Computed values

transition-state theory on optB88-vdW//r²SCAN+rVV10 predicts that tricarbonyl(trimethylenemethane)ruthenium adsorbed on a full inhibitor layer of 1,2,4-triazole (bound by triazole + OH* → C2H2N3* + H2O; 3.4 per nm²), less one molecule per cell, on amorphous SiO₂ surface bearing 4.1 OH groups per nm² (1.45 nm² surface unit cell, gas-phase pressure of 10 Pa) (remark: not checked against measurements; one patch of a glass that a learned potential made; the slab has a lower form; with estimated vibrations) has a lg θ_eq for molecular adsorption at 250 °C, with no reactions considered of -6.3.